Calculated properties

With HSE06+SOC, we obtain for In0.4375Ga0.5625As/Al0.125Ga0.875As0.1875Sb0.8125 on In0.375Al0.625As(001) an electron barrier from the first layer into the second of 0.782 eV, a hole barrier from the first layer into the second of -0.680 eV, a computed first layer's gap of 0.719 eV and a computed second layer's gap of 0.821 eV.
Calculations on ScTi₂C₃ (#139) (partner: MgO(001)) with r2SCAN+rVV10 yield a work of adhesion to MgO(001) by r2SCAN+rVV10 of 2.26 J/m².
With r2SCAN+rVV10 with HSE06 band edges, we obtain for Pm-3m BaMoO3(100) on Pm-3m KMgF3(100) (remark: this method failed a lab check: a barrier's change between two metals on one substrate) an electron barrier of 2.49 eV and a hole barrier of 7.31 eV.
With r2SCAN+rVV10 with HSE06 band edges, we obtain for the NaF(100)/Sr₄As₂O(001) interface, fit 2 a valence offset (film less substrate) of -5.53 eV and a conduction offset (film less substrate) of 1.55 eV.
With r2SCAN+rVV10 with HSE06 band edges, we obtain for t-HfO₂(100) with a VTc(110) overlayer (remark: this method failed a lab check: a barrier's change between two metals on one substrate) an electron barrier of 1.54 eV and a hole barrier of 4.76 eV.
Calculations on MgSe0.3125Te0.6875/MgSe on GaSb(001) with HSE06+SOC yield an electron barrier from the first layer into the second of -0.319 eV, a hole barrier from the first layer into the second of 0.965 eV, a computed first layer's gap of 2.72 eV and a computed second layer's gap of 3.36 eV.
With DD-RSH-CAM with spin-orbit coupling, we obtain for LaY₂BiTa₂O₁₂ (#15) a computed excess of the least direct gap over the band gap by DD-RSH-CAM of 0.00 eV.
Calculations on the GaAs(110)/B(112̄0) interface, fit 2 with r2SCAN+rVV10 with HSE06 band edges yield a valence offset (film less substrate) of -0.730 eV and a conduction offset (film less substrate) of -1.48 eV.
With hybrid DFT (HSE06), we obtain for NaCuSi3S7 (P31) a computed least direct gap of 1.93 eV.
With r2SCAN+rVV10, we obtain for a BaB₂Se₆(001)/hexagonal MoTe₂(0001) junction a work of separation of 0.270 J/m², a shortest distance across of 3.57 Å and an interface dipole of -0.0258 eV.
With r2SCAN+rVV10 with HSE06 band edges, we obtain for the TiO₂(112) (I4₁/amd)/MgAs₄(100) interface a valence offset (film less substrate) of -3.16 eV and a conduction offset (film less substrate) of -0.967 eV.
Calculations on a rhombohedral Ga₂O₃(011̄2)/TeO₃(011̄2) junction, fit 2 with r2SCAN+rVV10 yield a work of separation of 2.36 J/m², a shortest distance across of 1.88 Å and an interface dipole of -2.19 eV.
Calculations on P42/nmc HfO2(001) on Amm2 KNbO3(100) with r2SCAN+rVV10 yield a work of separation of 0.259 J/m², a shortest distance across of 2.81 Å and an interface dipole of 0.668 eV.
With r2SCAN+rVV10 with HSE06 band edges, we obtain for the single-layer WS₂/Zn(0001) interface (remark: this method failed a lab check: a barrier's change between two contacts, against spectra) an electron barrier of 0.624 eV and a hole barrier of 1.44 eV.
Calculations on an ε-GaSe(0001)/SnO(001) junction with r2SCAN+rVV10 yield a work of separation of 0.197 J/m², a shortest distance across of 3.90 Å and an interface dipole of -0.0207 eV.
With r2SCAN+rVV10, we obtain for an InP(100)/BiOF(001) junction a work of separation of 0.477 J/m², a shortest distance across of 2.35 Å and an interface dipole of 0.788 eV.
With r2SCAN with hybrid band edges, we obtain for a-TiO₂/4H-SiC (remark: a learned potential made the glass) a hole barrier of 1.80 eV.
With r2SCAN+rVV10, we obtain for Fm-3m MgO(100) on P63/mmc Al5C3N(0001) a work of separation of 1.01 J/m², a shortest distance across of 2.02 Å and an interface dipole of -1.16 eV.
Calculations on a HfB₂(101̄1)/Pd₃B(001) junction with r2SCAN+rVV10 yield a work of separation of 3.54 J/m², a shortest distance across of 1.67 Å and a contact potential of -0.612 eV.
Calculations on Lu₂Hf₂Ti₂Ga₃N₃ (#36) with DFT (r2SCAN) yield a volume of 15.1 Å³/atom.
Calculations on a Ti₂C(100)/BaZrO₃(100) junction with r2SCAN+rVV10 (remark: this method failed a lab check: work of separation) yield a work of separation of 2.73 J/m².
With r2SCAN+rVV10 with HSE06 band edges, we obtain for MgO(100) with a WN(101̄2) overlayer, fit 2 (remark: this method failed a lab check: a barrier's change between two metals on one substrate) an electron barrier of 2.79 eV and a hole barrier of 3.90 eV.
Calculations on P63/mmc Ru(10-10) on Pnma SrHfO3(101) with r2SCAN+rVV10 (remark: this method failed a lab check: work of separation) yield a work of separation of 2.05 J/m².
With r2SCAN+rVV10, we obtain for a hexagonal La(0001)/HfN(100) junction a work of separation of 1.89 J/m², a shortest distance across of 2.77 Å and a contact potential of 1.21 eV.